First-principles data

Formula & System & Method & Shortest Mo-Si distance [Å] & Shortest Mo-Ni distance [Å] & Bader charge of the Mo solute [e] & Expansion normal to the boundary, relative to the clean one [Å] \\
\hline
(011)-twinned MnP-type NiSi with Ni replaced by Mo at the twin boundary & with 3.01 solute atoms per square nanometre & DFT (r2SCAN) & 2.34 & 2.65 & 0.20 & 0.13 \\